| crystal | case | functional | remark | result |
|---|---|---|---|---|
| (111) face of silicon capped with hydrogen atoms | neutral N atom on Si's site, 1.15 nm² cell | r2SCAN+rVV10 | includes a rearrangement of the surface | mean length of the N atom's bonds to the host (in the top atomic layer) 2.02 Å; mean length of the N atom's bonds to the host (in the second atomic layer) 1.80 Å; mean length of the N atom's bonds to the host (in the third atomic layer) 2.00 Å; mean length of the N atom's bonds to the host (in the fourth atomic layer) 1.83 Å |
| polar o-phase (Pca21) HfO2 (110) film with 8 layers of metal ions and vacuum on both sides | polar axis c, with 1 × (O added as a peroxide) on each face per 36 Å² cell | HSE06 on r2SCAN+rVV10 geometries | not checked against measurements | magnitude of the difference between its faces' vacuum levels 0.01 eV; change in ionisation energy from the bare film (from the bulk band edge, mean of both faces) 1.26 eV |
| amorphous In-Ga oxide (In:Ga = 1:1) | O atom (bonded to 2 In and 2 Ga; 3.42 Å from the defect) at an O vacancy (charge +2; the missing O was bonded to 3 In and 1 Ga; nearest metals In at 2.0 Å, In at 2.1 Å, Ga at 2.3 Å, In at 2.5 Å and Ga at 3.3 Å) | LAK on r2SCAN geometries | such values missed their lab check; a learned potential made the glass | quadrupole coupling C_Q of ¹⁷O -2.57 MHz |
| Pt(111) (clean surface) | ordered monolayer of the phosphonic acid C4H11O3P (R-PO(OH)2 → RPO3H* + ½ H2, R = butyl), 5 molecules per nm², 1 per cell | r2SCAN+rVV10 on rev-vdW-DF2 geometries | not checked against measurements | work function of the uncoated surface 5.84 eV |
| MoF6/SiH4 process for Mo, MoF6(g) + 3 SiH4(g) → Mo(s) + 3 SiF2(g) + 6 H2(g) | - | optB88-vdW//rev-vdW-DF2 | this method missed its lab check, putting depositions too far uphill | electronic reaction energy -1.71 eV; reaction free energy with each gas at 1 bar (200 °C) -5.25 eV; reaction free energy with each gas at 1 bar (300 °C) -5.92 eV; reaction free energy with each gas at 1 bar (400 °C) -6.60 eV |
| hydroxylated hexagonal La2O3(0001), with 10.0 OH per nm² | reaction O-Zr(NEtMe)3* + H2O → O-Zr(NEtMe)2(OH)* + HNEtMe (co-reactant's ligand exchange; following O-H* + Zr(NEtMe)4 → O-Zr(NEtMe)3* + HNEtMe; the grafted Zr is bonded to one O and one OH of the surface), 1.20 nm² cell | rev-vdW-DF2//r2SCAN+rVV10 | r2SCAN+rVV10 missed its lab check on barriers; a higher saddle may lie on the way; the barrier may be largely the molecule's release from another site; the saddle covers only a later part of the step; the saddle covers only part of the step | reverse barrier (from the adsorbed products) 0.75 eV |
| V_O defect in amorphous Ga2O3 | 180-atom sample no. 2 | DFT (r2SCAN) | a learned potential made the glass; not checked against measurements; the RPA puts such levels lower in energy | transition level below conduction band (+2/0, between each charge's most stable site) 0.02 eV |
| a Si dangling bond (backed by two Si and one O) with added O near the interface of SiO2 on Si0.75Ge0.25(001) strained to Si | 0.8 Å into the Si0.75Ge0.25 from interface 2 | DFT (r2SCAN) | one site in one model; shallow levels aren't counted; a lower structure may be missing; the passivant also bonds to other atoms | stable charge with the Fermi level at the VBM of Si0.75Ge0.25 0.00 e; stable charge with the Fermi level at the CBM of Si0.75Ge0.25 -1 e |